crystal; symmetry; system; method; remark; result
reaction CH3* + O* → CH2* + OH* on the Mo(321) surface; -; -; RPBE//rev-vdW-DF2; -; activation barrier from reactants adsorbed at infinite separation 1.33 eV
the reaction Ti(NH2)Cl4* → Ti(HCl)(NH)Cl3* on N/Ti-terminated TiN(100); -; -; harmonic transition-state theory on r²SCAN+rVV10//rev-vdW-DF2; the same calculation in rev-vdW-DF2 missed its lab check on barriers; "log10(k_1/s⁻¹), forward step, T = 200 °C -0.4; log10(k_1/s⁻¹), forward step, T = 300 °C 2.1; log10(k_1/s⁻¹), forward step, T = 400 °C 3.9; decadic logarithm of the backward rate coefficient in s⁻¹ at 300 °C 11.8"
V_O in a-Ga-Zn-O (Ga:Zn = 1:1); -; sample #7, 162 atoms; r2SCAN; "a learned potential made the glass; not checked against measurements"; "mean energy over all O sites relative to the most stable form found, charge +2, each only locally relaxed 1.93 eV; σ(E) across all O sites, charge state +2, local relaxation only 0.71 eV"
gas-phase reaction Si3H8 → SiH3SiHSiH3 + H; -; -; PBE0-D3(BJ); not checked against measurements; "ΔH_r(T = 298 K) 343.6 kJ mol⁻¹; ΔS at 298 K and 1 bar 124 J/(mol K)"
polar Pca2₁ HfO2 with cation-site fractions of 3.12% In and 3.12% Ta; -; 0 GPa, one Hf30InTaO64 quasirandom supercell, lowest of the unconstrained ferroelectric switching paths found, 32 formula units; r²SCAN+rVV10; not checked against measurements; ferroelectric switching barrier 59.2 meV per formula unit
gaseous PO2Cl; -; name: chlorodioxophosphorus; binary-encounter-Bethe (BEB) theory on Hartree-Fock orbitals with an ωB97M-V threshold; not checked against measurements; "total cross section for ionization by electron impact at 15 eV 0.214 Å²; total cross section for ionization by electron impact at 20 eV 1.54 Å²; total cross section for ionization by electron impact at 30 eV 4.03 Å²; total cross section for ionization by electron impact at 50 eV 6.44 Å²; total cross section for ionization by electron impact at 70 eV 7.24 Å²; total cross section for ionization by electron impact at 100 eV 7.38 Å²"
otherwise H-covered Si(110); -; "band of the Si-B stretch of BH2 bonded to Si (mixed with the motion of the slab's own bonds; one mode per cell) at the reacting site after the step BH3(g) → BH2* + H* (at two bonded surface atoms (bare Si and bare Si)), 1.3 nm² cell"; PBEsol; "not checked against measurements; the product may have lower forms; rough, from few k-points"; sum of the two in-plane components of the infrared intensity per cell 25 km/mol
Cu (111), bare; -; "(cyclopentadienyl)tris(dimethylamido)hafnium adsorbed on a full inhibitor layer of methanesulfonic acid (bound by MeSO3H → CH3SO3* + ½ H2; 5.4 per nm²), in-plane cell area 1.48 nm²"; transition-state theory on rev-vdW-DF2//r²SCAN+rVV10; "not checked against measurements; the reference layer relaxed to a lower form; with estimated vibrations"; common logarithm of k_des in s⁻¹ for the molecularly adsorbed species leaving intact at 150 °C 12.9
first transition state in the aqueous oxidation of the Si-H bond of Si(GeH3)(SiH3)2-H (a cluster model of SiGe) by HO2⁻; -; "3 further explicit waters, etchant at 1 mol/L, multistep oxidation; at this point: Si-O forms"; ωB97M-V/SMD//B3LYP-D4; -; "Wiberg bond index of the Si–H bond to the leaving group 0.93; intrinsic atomic orbital (IAO) charge on the Si center 0.21 e; charge of the departing H atom in the intrinsic atomic orbital basis -0.12 e; Wiberg bond order of the Si–O bond being formed 0.16"
gas-phase dissociation SiCl2(OMe)⁻ → SiCl2 + OCH3⁻; -; -; ωB97M-V//ωB97X-D3(BJ); not checked against measurements; ΔE of dissociation at 0 K 4.06 eV
model SiOCH: methylated a-SiO2, 2.8 Si-CH3 nm⁻², 1.4 OH nm⁻²; -; "RuO4 adsorbed on a full inhibitor layer of HCOOH (bound by HCOOH + OH* → CHO2* + H2O; 1.4 per nm²), less one molecule per cell,, in-plane cell area 1.45 nm²"; transition-state theory on ωB97M-V//r²SCAN+rVV10; "not checked against measurements; one patch of a glass that a learned potential made; the slab may have a lower form; with estimated vibrations"; "activation energy of non-dissociative desorption at 250 °C (Arrhenius) 0.45 eV; common logarithm of k_des in s⁻¹ for the molecularly adsorbed species leaving intact at 150 °C 10.0; common logarithm of k_des in s⁻¹ for the molecularly adsorbed species leaving intact at 250 °C 11.1; common logarithm of k_des in s⁻¹ for the molecularly adsorbed species leaving intact at 350 °C 11.8"
the aqueous cleavage of the Si-N bond of Si(NH2)F2-NH2 (a cluster model of silicon nitride) by acid hydrolysis with H3O⁺; -; 3 further explicit waters, etchant at 1 mol/L, associative path; ωB97M-V/SMD//B3LYP-D4; this method missed its lab check; "electronic energy of the entrance-channel complex relative to the separated-reactant asymptote -35.7 kJ mol⁻¹; ΔE_el (separated reactants → INT1 adduct) -91.5 kJ mol⁻¹; relative electronic energy of TS2 (H transfer, separated reactants as zero) -80.8 kJ mol⁻¹; electronic energy of the second reaction intermediate (adduct) measured from the reactants at infinite separation -102.3 kJ mol⁻¹; electronic energy of the adduct (third intermediate) referenced to the infinitely separated reactants -102.6 kJ mol⁻¹; ΔE_el of the H-transfer transition state TS3 vs. separated reactants -99.7 kJ mol⁻¹"
perovskite SrTiO3 with 1 Ti replaced by Zr in a supercell of 4 formula units; -; pseudomorphic (110) layer, equibiaxial strain +2%, crystal symmetry P1, pseudocubic axis convention a ≤ b; PBEsol; "not checked against measurements; for one orientation of the dopants"; "cell parameter a 3.953 angstrom; unit cell parameter b 3.961 angstrom; cell length c 4.026 angstrom; formula-unit volume 63.00 Å3; average cation–anion–cation bond angle between linked octahedra 165.9 °; maximum deviation of the cell angles from 90° 2.0 °"
tetragonal zirconia; -; N at the O position; G0W0 from r²SCAN + r²SCAN relaxation energies; "the host's gap may be too narrow; not converged with the cell's size; not checked against measurements"; "ε(2+/+) − E_v 2.21 eV; ε(+/-) − E_v 2.42 eV"
gas-phase reaction La(OtBu)3 + H2O → La(OH)(OtBu)2 + tBuOH; -; -; PBE0-D3(BJ); -; "magnitude of the imaginary frequency at the transition state 784 cm^-1; internuclear distance of the partially broken O-H bond in the activated complex 1.205 angstrom; internuclear distance of the partially broken La-O bond in the activated complex 2.400 angstrom; interatomic distance between oxygen and hydrogen in the transition state, for the bond that forms 1.220 angstrom; interatomic distance between lanthanum and oxygen in the transition state, for the bond that forms 2.462 angstrom"
gaseous V(OMe)3⁻; -; quartet, anion of: trimethoxovanadium; ωB97X-D3(BJ); -; "center-to-ligand V-O separation 1.915 angstrom; θ_O-V-O 119 °"
alpha-alumina; R-3c; Ca at the Al position, lowest-energy structure taken separately for each charge; DD-r²SCAN; not checked against measurements; defect relaxation volume for q = 0 12.5 Å3
[Ti(CH3O3S)(OH)3(H2O)2](aq); -; "distorted octahedral, singlet, ligand bound by 1 sulfuryl O; ligand, in any protonation state: methanesulfonate"; ωB97M-V/SMD//B3LYP-D4 with no outer waters; -; "Wiberg bond order from Ti to the ligand's sulfuryl O 0.37; minimum titanium–hydroxide Wiberg bond index 0.96; largest Wiberg index between titanium and any coordinated OH⁻ 1.03; minimum titanium–water Wiberg bond index 0.25; Ti–H₂O Wiberg bond order (highest value) 0.27"
CH3C(CH3)NCCHN adsorbed on the Co/Si-terminated CoSi(100) surface; -; -; r²SCAN+rVV10//rev-vdW-DF2; "the same calculation in rev-vdW-DF2 missed its lab check; the slab's lower magnetic state isn't used"; reaction energy to form it from the gases CH4, NH3 and H2 5.85 eV
cubic carbon; Fd-3m; substitutional H dopant, charge state +1, off-center H, free-carrier scattering neglected, defect concentration 1×10²⁰ cm⁻³; HSE06 (partly with r²SCAN force constants) + T-matrix and Boltzmann transport; "the same calculation in r2SCAN missed its lab check on dopants that give free carriers; from a small supercell, whose images affect the defect strongly"; "lattice thermal conductivity suppression (1 − κ_L/κ_L,0) at 300 K 72 %; added lattice thermal resistivity Δ(1/κ_L) at 300 K 0.98 m K/kW"
wurtzite GaN; P63mc; Sr on Ga's site, net spin 1 μB at charge 0 and 0 μB at charge -1; HSE06; -; "mass-weighted structural difference ΔQ = (Σ m_i ΔR_i²)^½ between charge states 0 and -1 2.39 amu^½ Å; max. atomic displacement, 0/-1 0.15 angstrom"
the product complex of the gas-phase ligand exchange NbBr5 + AlI3 → NbBr4I + AlBrI2; -; singlet; PW6B95-D3(BJ)//ωB97X-D3(BJ); not checked against measurements; relative enthalpy at 298 K (vs. separated reactants) -103.4 kJ mol⁻¹
Ru(EtCp)2 adsorbed on bare θ-TaN(0001), ending in Ta; -; coverage 1.12 per nm², reacted: split into RuC14H17 (on Ta) and H (on Ta), 1 Ru-C, 1 C-C and 1 C-H bonds opened and 1 Ru-C bond formed; rev-vdW-DF2; "the same calculation in r2SCAN+rVV10 missed its lab check; the surface is metastable, as it has a lower form; other products may be lower"; reactive adsorption energy from the gas (negative if exothermic) -4.61 eV
surplus K atom in BPSG with three B and two P atoms per 14 Si atoms; -; +1 charge state, average over supercells; PBEsol on r²SCAN geometries; "not checked against measurements; the glass is a bond-switching model"; E_m for migration 10 Å away from the lowest-energy site 1.87 eV
amorphous In-Zn-O with In:Zn = 1:5; -; "O atom (bonded to 3 In and 2 Zn; 3.06 Å from the defect) at interstitial H (charge +1; as a hydroxyl; nearest metals Zn at 2.4 Å, Zn at 2.4 Å, Zn at 2.6 Å, Zn at 2.7 Å and Zn at 2.7 Å)"; r2SCAN; "such values missed their lab check; a learned potential made the glass"; "¹⁷O quadrupolar coupling constant C_Q 3.00 MHz; EFG asymmetry parameter η 0.40"
tetragonal vanadium trialuminide; I4/mmm; native vanadium interstitial, Strukturbericht D0_22; PBEsol + transition-state theory with r²SCAN vibrations; "the same calculation in r2SCAN missed its lab check on diffusion in compounds; a lower path may exist"; log10 D_defect (cm²/s) at 300 °C, in-plane (⊥ c) -10.4
a-In–Ga–Zn–O with cation ratio In:Ga:Zn = 1:3:2; -; Ga atom (bonded to 4 O at 1.83 to 1.92 Å), non-defective cell, melt-quench realization 4; r2SCAN; "such values missed their lab check; a learned potential made the glass"; "C_Q (e²qQ/h) of ⁷¹Ga 21.8 MHz; EFG asymmetry parameter η 0.49"
clean Ge(001)-(2×1) apart from the reaction site; -; reaction I* + H* → HI(g) (recombinative desorption) at facing atoms of two dimer rows (Ge-I and Ge-H), in-plane supercell area 2.56 nm²; RPBE//r²SCAN+rVV10; "r2SCAN+rVV10 missed its lab check on barriers; no saddle was found"; reaction barrier 1.24 eV
amorphous In-Zn oxide (In:Zn = 1:2); -; "O atom (bonded to 2 In and 2 Zn; 3.07 Å from the defect) (the lower in coupling of 2 such) at interstitial H (charge -1; as a hydroxyl; nearest metals Zn at 2.4 Å, In at 2.4 Å, In at 2.8 Å, Zn at 3.0 Å and In at 3.0 Å)"; LAK on r²SCAN geometries; "such values missed their lab check; a learned potential made the glass; it may ionize in a larger cell; metals trap two of the electrons, and in HSE06 such forms are almost never as stable as charge +1; the sign means little, as η is near 1"; ¹⁷O quadrupolar coupling constant C_Q -1.76 MHz
SiH2Cl2 adsorbed on the clean anatase TiO2(101) surface; -; molecular adsorption, coverage 0.86 nm⁻²; RPBE-D3//r²SCAN+rVV10; "not checked against measurements; at best metastable, as a reacted form is lower in r2SCAN+rVV10"; adsorption energy (negative if bound) -0.56 eV
SiF3I adsorbate on Si-terminated RhSi(011) with the MnP structure (lattice axes b < a < c); -; -; detailed balance with unit sticking on optB88-vdW//rev-vdW-DF2; the same calculation in rev-vdW-DF2 missed its lab check on binding energies; "log10 of the rate constant for desorption in s⁻¹ at 200 °C 11.1; log10 of the rate constant for desorption in s⁻¹ at 300 °C 11.9; log10 of the rate constant for desorption in s⁻¹ at 400 °C 12.4"
cyclo[CH(SiH3)CHCHCHCH]* → cyclo[CH(SiH2)CHCHCHCH]* + H* on Si-terminated C54-TiSi2(111); -; -; rev-vdW-DF2; this method missed its lab check; "barrier height from the adsorbed reactant to the transition state 0.11 eV; E_a,app (from the gas-phase reactant) -0.54 eV"